* AgBS2(001) surface (#15), 6.9 Å film: HSEsol calculated smallest direct gap 3.169 eV
* Sc5Sb4S (#139): HSE06 calculated band gap 0.00 eV
* Ge6SnSe8, neutral Sn_Se (next to 2 Ge and 1 Sn) in a sheet, 30-atom cell: LDA calculated widest gap near the Fermi level 0.369 eV, calculated gap between filled and empty levels 0.369 eV
* TaNi3(0001) surface (#166), 6.4 Å film: optB88-vdW (remark: doubtful: it includes the strain energy of another functional's geometry) surface energy 2.61 J/m2
* NbPt (#123), neutral V_Pt, 32-atom cell: BEEF-vdW density of states within about 0.4 eV of the Fermi level 0.714 states/eV per atom
* RbK2Cl3 (#71): PBEsol mean electronic relative permittivity 2.388, long-wavelength refractive index (mean over directions) 1.545
* SrCuInS3 (Cmcm), neutral Sr vacancy, 36-atom cell, from the pure elements: PBEsol formation energy 5.25 eV
* IrNiCu2Al4 (#35), neutral Ir_Ni, 32-atom cell: r2SCAN mean outward shift of the defect site's first shell of neighbours 0.026 Å, largest shift of a host atom 0.066 Å
* Sc6RuIr4 (Immm): r²SCAN+SOC density of states within about 0.4 eV of the Fermi level 0.433 states/eV per atom, energy of mixing from Sc6Ir5 and Sc6Ru5 in the Immm structure -10.28 meV/atom
* BaZrO3 (R-3c), (11-20) surface, 5.9 Å film: r2SCAN surface energy 1.11 J/m2
* Y4InSe3 (#139), neutral V_In, 32-atom cell, from the pure elements: r²SCAN+D3(BJ) formation energy 2.10 eV
* NaGeBiTe3 (P3m1): PBEsol volume 30.0 Å³/atom
* Sc3GaAl4N8 (#8), neutral Sc_i, 32-atom cell, from the pure elements: r²SCAN+rVV10 formation energy 5.16 eV
* MgLa2Pd2 (P4/mbm), neutral O interstitial, 30-atom cell: r²SCAN+D3(BJ)-ATM density of states within about 0.4 eV of the Fermi level 0.638 states/eV per atom
* Sc4Ga2O (I4/mmm): PBEsol formation energy -1.28 eV/atom
* CaBe2Ge2-type YIr2Si2: SCAN density of states within about 0.4 eV of the Fermi level 0.438 states/eV per atom
* L10 VIr (P4/mmm), Cd substituting for Ir, 1 in 16: BEEF-vdW density of states within about 0.4 eV of the Fermi level 0.974 states/eV per atom
* BaSrPtGe(11-20) surface (#160), 11.0 Å film: HSE06 calculated band gap 0.00 eV
* MnFe3Co, film with its surfaces parallel to the (010) planes, about 8 Å thick (on the ordered crystal's own axes), with Pt for the outermost Mn: HSE06 (remark: doubtful) work function 4.80 eV
* CaHfAg2Sb4 (#99), neutral V_Sb (next to 2 Ca, 2 Hf and 6 Sb), 32-atom cell: PBEsol density of states within about 0.4 eV of the Fermi level 0.366 states/eV per atom
* Zr2PtGe2 (C2/m): HSE06 density of states within about 0.4 eV of the Fermi level 0.328 states/eV per atom
* Ca2Cu4ZnGa3 (#115), neutral Cu_Ga (5-fold site), 30-atom cell: PBEsol density of states within about 0.4 eV of the Fermi level 0.465 states/eV per atom
* CsLiZrF6 (#149), neutral Li_i, 27-atom cell: r2SCAN (remark: doubtful: two programs disagree under PBEsol) largest spin moment on one atom 0.661 μB
* Zn6S5Te (#146), Cl_S (site 3 of 3), 1 in 20: r²SCAN+D3(BJ)-ATM (remark: doubtful: it includes the strain energy of another functional's geometry) substitution energy 1.97 eV
* CoNi2Cu2 (#164): r2SCAN lattice constant a 2.478 Å, lattice constant c 10.26 Å
* Ga4GeSiO10 (#2), neutral V_Ga (site 1 of 2), 32-atom cell: MS-PBEl net spin moment of the cell 3 μB, largest spin moment on one atom 0.638 μB
* BaMgCu(100) surface (#129), 10.8 Å film: SG4 density of states within about 0.2 eV of the Fermi level 0.819 states/eV per atom
* TaMnNi3Rh3 (#38): r²SCAN+rVV10 net magnetic moment 0.71 μB/atom
* iron carbide (#182): r2SCAN density of states within about 0.4 eV of the Fermi level 0.641 states/eV per atom, spin polarisation near the Fermi level -51.10 %, largest spin moment on one atom 2.410 μB
* LuScTl2Se4 (#10): PBEsol (remark: doubtful) mean electron effective mass 0.74 m_e
* Hf6CrSnPb (#174): PBEsol density of states within about 0.4 eV of the Fermi level 0.851 states/eV per atom, energy of mixing from Hf6CrSn2 and Hf6CrPb2 in the P-62m structure -0.035 meV/atom
* Ta2CrS5Se (Cm), sheet, 1 layer: r²SCAN+D3(BJ) (remark: doubtful) work function 5.77 eV